Task: estimate the HISS result for the (100) La$_{2}$TaN$_{3}$O surface in Immm (9.9 Å thick layer) (remark: doubtful: it includes the strain energy of another functional's geometry).
Answer: E$_{surf}$ 1.48 J m-2

Q: What does optB86b-vdW give for the (010) surface of YNiGa in Pnma (8.5 Å film) (remark: doubtful: it includes the strain energy of another functional's geometry)?
A: The E$_{surf}$ is 1.59 J m-2.

Task: estimate the r2SCAN result for the (110) NaTaN$_{2}$ surface in I$\bar{4}$2d (11.3 Å thick layer).
Answer: E$_{surf}$ 2.01 J m-2

Q: What does HSE06 give for the (11$\bar{2}$0) corundum-type indium sesquioxide surface in R$\bar{3}$c (5.5 Å thick layer)?
A: The E$_{surf}$ is 1.32 J m-2.

Q: What does PBEsol give for the (11$\bar{2}$0) ZnWN$_{2}$ surface in P6$_{3}$/mmc (5.8 Å thick layer)?
A: The E$_{surf}$ is 2.78 J m-2.

Task: estimate the HSE06 result for the (001) surface of BaCuAs in P213 (16.5 Å film).
Answer: E$_{surf}$ 0.60 J m-2

Q: What does PBEsol give for the (001) surface of Ba3Si2As4 in C2/c (12.9 Å film)?
A: The E$_{surf}$ is 0.39 J m-2.

Q: What does r2SCAN give for the (110) HfZr$_{4}$C$_{4}$N surface in I4/mmm (7.0 Å thick layer)?
A: The E$_{surf}$ is 1.72 J m-2.